Calculated properties

When CdAs2O6 (P-31m) is calculated with r²SCAN shifted to the HSE06 gap, the long-wavelength limit of the optical refractive index n∞ is 1.89, the electronic dielectric constant is 3.59, the n(589 nm) is 1.92, the optical anisotropy Δn in the long-wavelength limit is 0.050, the refractive-index anisotropy at 589 nm is 0.052 and the Abbe number is 46.